Computed values

formula  symmetry  system  functional  remark  result
Pb<sub>15</sub>Zr<sub>16</sub>TeO<sub>48</sub>  No. 8  (001) surface  r²SCAN  -  surface energy 0.8 J/m²
Li<sub>2</sub>HfAl  No. 216  -  r²SCAN  -  magnetic moment 0.0 μB per atom
AlW<sub>3</sub>Te<sub>6</sub>  No. 44  -  HSE  -  calculated band gap with spin-orbit coupling 1.07 eV
Li<sub>2</sub>LaAlO<sub>4</sub>  No. 152  -  HSE  -  formation energy -2.8 eV per atom
Li<sub>7</sub>Be<sub>4</sub>Mo<sub>9</sub>Si<sub>14</sub>N<sub>36</sub>  No. 8  -  r2SCAN+rVV10  -  formation energy -1.2 eV per atom
Heusler Ru<sub>2</sub>TaGa  -  -  r2SCAN+rVV10  -  bulk modulus 270 GPa
K<sub>7</sub>Ba<sub>8</sub>CuNb<sub>8</sub>S<sub>32</sub>  No. 1  -  HSEsol  -  density 3.35 g/cm³; energy above competing phases 10 meV/atom
AgInAl<sub>2</sub>As<sub>2</sub>S<sub>2</sub>  No. 115  (001) surface  r2SCAN+rVV10  -  surface energy 0.5 J/m²
Be<sub>8</sub>Ge<sub>8</sub>BiP<sub>15</sub>  No. 1  (-221) surface  r²SCAN  may be polar  surface energy 1.1 J/m²
LaHf<sub>2</sub>Ir<sub>2</sub>  No. 139  (105) surface  r²SCAN  -  surface energy 1.6 J/m²
SrZn<sub>6</sub>Pd<sub>7</sub>F<sub>42</sub>  No. 148  -  r2SCAN0  -  formation energy -2.0 eV per atom
Hf<sub>4</sub>Pt<sub>4</sub>InSb<sub>3</sub>  No. 215  (100) surface  r²SCAN  -  surface energy 1.4 J/m²